DFT results

Tb2Cu(SO4)2(TeO3)2 (space group P-1) by DFT (r2SCAN) -> cv at 298 K 0.401 kJ/(kg K)
CsCl-type CsI (space group Pm-3m) by r²SCAN+rVV10 -> cv at 298 K 0.191 kJ/(kg K)
AlInAg2Te4 (space group I-4) by r²SCAN+rVV10 -> cv at 298 K 0.221 kJ/(kg K)
Ag2BeSiTe4 (space group I-4) by r²SCAN+rVV10 -> cv at 298 K 0.241 kJ/(kg K)
CoSiB2O6 (space group R-3) by r²SCAN+U -> cv at 298 K 0.686 kJ/(kg K)
MgIn2Te4 (space group R-3m) by r²SCAN+rVV10 -> cv at 298 K 0.221 kJ/(kg K)
1T-GeI2 by r²SCAN+rVV10 -> cv at 298 K 0.226 kJ/(kg K)
α-MoO3 (space group Pnma) by r²SCAN+rVV10 -> cv at 298 K 0.498 kJ/(kg K)
kagome-staircase V2Mn3O8 by r²SCAN+U -> cv at 298 K 0.625 kJ/(kg K)
Y3TaO7 (space group C2221) by DFT (r2SCAN) -> cv at 298 K 0.386 kJ/(kg K)
SnInFe2O6 (space group P1) by r²SCAN+U -> cv at 298 K 0.443 kJ/(kg K)
Re2MnO8 (space group C2/m) by r²SCAN+U+rVV10 -> cv at 298 K 0.363 kJ/(kg K)
YTlTe2 (space group R-3m) by r²SCAN+rVV10 -> cv at 298 K 0.178 kJ/(kg K)
GaO (space group Imm2) by DFT (r2SCAN) -> cv at 298 K 0.452 kJ/(kg K)
TiLuO3Cl (space group C2/m) by DFT (r2SCAN) -> cv at 298 K 0.387 kJ/(kg K)
K2Co(HPO3)2·2H2O (space group C2/m) by r²SCAN+U -> cv at 298 K 0.826 kJ/(kg K)